Computed values

r²SCAN gives the (H$_{i}$–N$_{i}$) defect complex in Si (charge 0, C1 symmetry, local vibrational mode: the highest of 4, mainly a stretch of N-H) (remark: the structure may be metastable in r2SCAN) a harmonic frequency ω of 3381 cm-1, a harmonic vibrational frequency (64-site supercell, single k-point) of 3405 cm-1, a harmonic frequency with the defect's H replaced by D of 2469 cm-1 and a harmonic frequency ω with nitrogen-15 substituted for the defect's nitrogen-14 atom of 3374 cm-1. r2SCAN+rVV10 gives the band of the rock of CH3 bonded to C (mixed with the C-C stretch of CH2 bonded to C and Si; C-C stretch of CH3 bonded to C; the lower in wavenumber of 2 such; one mode per cell) at the reacting site after the step N-H* + Si(nPr)Cl3 → N-Si(nPr)Cl2* + HCl on β-Si3N4(0001) with 6.0 NH2 and 6.0 NH per nm² (1.5 nm² cell) (remark: such values missed their lab check in r2SCAN+rVV10; the product may have lower forms) a harmonic frequency ω of 904 cm-1 and an ω$_{harm}$ (D in place of H) of 715 cm-1. rev-vdW-DF2 predicts that the band of the bend of OH bonded to Si (mixed with the Si-O stretch of OH bonded to Si; the 2nd highest in wavenumber of 4 such; one mode per cell) at the reacting site after the step O-H* + O-MoCl4* → (O)2MoCl3* + HCl (earlier: MoCl5 binds at O-H and loses Cl as HCl) on SiO$_2$ (amorphous, surface OH: 4.1 nm⁻²) (cell area 1.5 nm²) (remark: such values missed their lab check in r2SCAN+rVV10; one small patch, and a learned potential made the glass; the product may have lower forms) has a harmonic frequency ω of 881 cm-1.